Simulation summary

Task: estimate the rev-vdW-DF2 result for the reaction MoCp(CO)2(NO)* + O* → Mo(CO)2(NO)* + cyclo[CH(O)CHCHCHCH]* on Mo(321) (remark: this method missed its lab check; only an estimate, as no saddle converged).
Answer: transition-state energy relative to the separately adsorbed reactants 6.30 eV

Task: estimate the LAK on r2SCAN geometries result for an O atom (neighbours Ga at 1.85 Å (which has 4 O), Ga at 1.96 Å (4 O), In at 2.17 Å (6 O); 2.79 Å from the defect) at an O vacancy (charge +1; the missing O was bonded to 1 Ga and 2 Zn; nearest metals Ga at 1.5 Å, Zn at 2.0 Å, Zn at 2.0 Å, Ga at 2.9 Å and Ga at 3.0 Å) in a-InGaZnO4 obtained at a quenching rate of 3 K ps⁻¹ (remark: a learned potential made the glass; this form is never the stable one in HSE06).
Answer: atomic s spin population ρ_s in the PAW sphere 0.004 electrons and l = 1 projected spin population in the atom's PAW augmentation sphere 0.052 electrons

Task: estimate the RPBE result for an adsorbed Ru monomer on a pseudomorphic Ni double layer on Co(0001) (remark: the added element's arrangement is assumed).
Answer: adatom–Ni bond length (shortest) at the lowest-barrier diffusion transition state 2.30 angstrom, vertical distance above the clean surface's outermost atom at the saddle of the minimum-barrier hop 1.79 angstrom, Bader charge at the saddle point of the lowest-barrier hop 0.05 e and adatom local spin magnetic moment, magnitude, by Hirshfeld analysis at the saddle of the minimum-barrier hop 2.44 Bohr magnetons

Task: estimate the transition-state theory on HSE06-D3(BJ)//r2SCAN+rVV10 result for bis(cyclopentadienyl)dimethylhafnium adsorbed on methylated a-SiO2 representing SiOCH, with surface densities of 2.8 nm⁻² for Si-CH3 and 1.4 nm⁻² for OH (1.45 nm² supercell) (remark: not checked against measurements; one patch of a glass that a learned potential made; the slab may have a lower form).
Answer: Arrhenius parameter E_a of molecular desorption at 250 °C 0.76 eV, base-10 logarithm of the rate constant for desorption of the intact molecule in s⁻¹ at 150 °C 8.9, base-10 logarithm of the rate constant for desorption of the intact molecule in s⁻¹ at 250 °C 10.7, base-10 logarithm of the rate constant for desorption of the intact molecule in s⁻¹ at 350 °C 11.8 and base-10 logarithm of the rate constant for desorption of the intact molecule in s⁻¹ at 450 °C 12.6